Calculated properties

tetragonal Al₂Ni₂RhIrTi₂ (P-4m2), neutral titanium-on-aluminum antisite defect, 32-atom cell, from the pure elements | PBEsol | formation energy: 0.9 eV
trigonal GaNbF₆ (P312), neutral interstitial oxygen atom, 24-atom cell, from the pure elements | HSE06 (remark: doubtful: it includes the strain energy of another functional's geometry) | formation energy: -2.3 eV
CoNi2Cu (P4/mmm), neutral Co-on-Cu antisite, 32-atom cell, from the pure elements | PBEsol | formation energy: 0.2 eV
monoclinic Cu₂Pd₅Sb (C2/m), neutral palladium-site vacancy (next to 8 Pd and 4 Sb), 32-atom cell, from the pure elements | r2SCAN+SOC (remark: doubtful: it includes the strain energy of another functional's geometry) | formation energy: 0.5 eV
Ti2Pt2NiCuZn2 (P-4m2), neutral Zn vacancy, 32-atom cell, from the pure elements | PBEsol | formation energy: 2.0 eV
cubic Sr₄Sb₃ (I-43d), neutral antimony-on-strontium antisite defect, 28-atom cell, Sr-rich | rMS-RPBEl | formation energy: 3.9 eV
HfZr2S6 (P-3m1), neutral S vacancy (next to 3 S and 4 Zr), 36-atom cell, from the pure elements | TPSS (remark: doubtful: it includes the strain energy of another functional's geometry) | formation energy: -0.3 eV
Mo2RuAl5 (P4/mmm), neutral Al-on-Mo antisite (next to 12 Al), 32-atom cell, from the pure elements | TPSS (remark: doubtful: it includes the strain energy of another functional's geometry) | formation energy: 0.9 eV
orthorhombic Al₃Cu₄Ag (Pmma), neutral interstitial boron atom, 32-atom cell, from the pure elements | LDA (remark: doubtful: it includes the strain energy of another functional's geometry) | formation energy: 2.2 eV
hexagonal Al₂AuAgO₄ (P-6m2), neutral silver-on-aluminum antisite defect, 32-atom cell, from the pure elements | SevenNet-l3i5+D3(BJ) (machine-learned potential) | formation energy: 9.1 eV
triclinic GaIn₇Se₆S₂ (P1), neutral gallium-on-indium antisite defect (site 6 of 7), 32-atom cell, from the pure elements | r2SCAN+D3(BJ) | formation energy: 0.1 eV
monoclinic CuSr₂ (C2/m), neutral interstitial oxygen atom, 36-atom cell, Cu-rich | PBEsol | formation energy: -5.0 eV
orthorhombic Al₃V₁₂Ge (Pmmm), neutral vanadium-site vacancy (site 3 of 5), 32-atom cell, from the pure elements | r2SCAN+SOC | formation energy: 2.6 eV
orthorhombic Ge₇C (Imm2), neutral carbon-on-germanium antisite defect (site 2 of 7), 32-atom cell, C-rich | HSE06 (remark: doubtful: it includes the strain energy of another functional's geometry) | formation energy: 2.8 eV
Ba8Sr6Ir (R-3), neutral C interstitial, 30-atom cell, from the pure elements | rev-vdW-DF2 (remark: doubtful: it includes the strain energy of another functional's geometry) | formation energy: 1.2 eV
rhombohedral HgNa₃F₆ (R3), neutral sodium-site vacancy (site 1 of 3), 30-atom cell, from the pure elements | r²SCAN (remark: doubtful) | formation energy: 6.2 eV
tetragonal AlMoTa₂N₂ (P4/nmm), neutral nitrogen-site vacancy (next to 1 Al and 5 Ta), 48-atom cell, from the pure elements | PBEsol (remark: doubtful) | formation energy: 1.9 eV
CsVP2S7 (C2), neutral S-on-P antisite, 33-atom cell, from the pure elements | r²SCAN | formation energy: 2.9 eV
Pt2Pd8Sn (P-1), neutral Pt vacancy, 33-atom cell, from the pure elements | PET-MAD-S 1.6 (machine-learned potential) | formation energy: 1.4 eV
monoclinic Ag₄SrGe₂ (P2/m), neutral native silver interstitial, 28-atom cell, from the pure elements | HSE06 (remark: doubtful: it includes the strain energy of another functional's geometry) | formation energy: 1.7 eV
Sn4S3Se2Te3 (P3m1), neutral S-on-Sn antisite (site 1 of 4), 36-atom cell, from the pure elements | r2SCAN+SOC (remark: doubtful: it includes the strain energy of another functional's geometry) | formation energy: 1.3 eV
tetragonal MoV₂Si (P4₂/mmc), neutral molybdenum-site vacancy, 32-atom cell, from the pure elements | HSE06 (remark: doubtful: it includes the strain energy of another functional's geometry) | formation energy: 3.0 eV
trigonal Al₂Mo₃Nb₃C₄ (P3m1), neutral native aluminum interstitial, 48-atom cell, from the pure elements | r²SCAN (remark: doubtful: the cells may differ in a second way, such as a distortion that only some of them made, so their differences needn't come from the stated change) | formation energy: 2.3 eV
Mg3ZnO4 (Imm2), neutral Zn vacancy, 32-atom cell, from the pure elements | r²SCAN | formation energy: 5.8 eV
tetragonal NiLa₂N₂ (I4/mmm), neutral nickel-on-nitrogen antisite defect, 25-atom cell, from the pure elements | PBEsol | formation energy: 4.3 eV
rhombohedral In₂Cd₂O₅ (R3m), neutral oxygen-site vacancy (site 4 of 5), 36-atom cell, from the pure elements | PBEsol | formation energy: 2.5 eV
monoclinic Ag₇Te₃Se (Cm), neutral silver-site vacancy (site 5 of 5), 33-atom cell, from the pure elements | r²SCAN | formation energy: 0.4 eV
trigonal In₃Au₃Pd₂ (P31m), neutral palladium-on-indium antisite defect, 24-atom cell, from the pure elements | mBEEF (remark: doubtful: it includes the strain energy of another functional's geometry) | formation energy: 0.7 eV
tetragonal Pt₃RhSr₂Si₄ (P-4m2), neutral native rhodium interstitial, 30-atom cell, from the pure elements | AM05 (remark: doubtful: it includes the strain energy of another functional's geometry) | formation energy: 2.0 eV
monoclinic Al₇InPAs₇ (Cm), neutral arsenic-site vacancy (site 4 of 5), 32-atom cell, from the pure elements | LDA (remark: doubtful: it includes the strain energy of another functional's geometry) | formation energy: 4.1 eV
trigonal AlCo₂Ge₂ (P-3m1), neutral aluminum-site vacancy, 30-atom cell, from the pure elements | SevenNet-l3i5 (machine-learned potential) | formation energy: 1.6 eV
triclinic MoTa₃ (P-1), neutral molybdenum-site vacancy, 32-atom cell, Ta-rich | PET-MAD-S 1.6 (machine-learned potential) | formation energy: 3.2 eV